Calculated properties

conversion of surface-bound cyclo[C(CHC)CHCHCHCHCH] to cyclo[C(CHC)CHCCHCHCH] by O adatoms, with OH* as co-product, on Ru(0001) by RPBE//rev-vdW-DF2 => Ea relative to separately adsorbed reactants 1.86 eV
surface reaction Mo(OH)F4(ads) + H(ads) → MoF4(ads) + H2O(ads) on Mo(110) by RPBE//rev-vdW-DF2 (remark: a lower path, on which other bonds change too, may exist) => Ea relative to separately adsorbed reactants 1.75 eV